Computed values

Task: estimate the r2SCAN result for Rb2MgF4 (Fddd).
Answer: magnetic moment per atom 0.00 Bohr magnetons per atom

Task: estimate the r2SCAN+rVV10 result for EuInBS4 (I-4) (remark: the magnetic order is undecided).
Answer: magnetic moment per atom 1.00 Bohr magnetons per atom